Simulation summary

Crystal & Space group & System & Theory & Volume [Å³/atom] \\
\hline
Sn$_3$Bi$_2$ & #166 & - & r2SCAN+rVV10 & 30.4 \\
Tc$_5$RuSb & #11 & - & r2SCAN & 16.0 \\
InNbWN4 & Cm & - & r2SCAN & 12.5 \\
Sr$_2$MgAlN$_3$ & #19 & - & r2SCAN & 14.8 \\
CoPtGa2O6 & P-31m & - & r2SCAN+U & 10.6 \\
HfMnCoAl & #129 & - & r2SCAN & 14.6 \\
Hf$_3$WN$_6$ & #36 & - & r2SCAN & 12.2 \\
Nb$_3$N$_4$ & #12 & spin polarization neglected & r2SCAN & 10.9 \\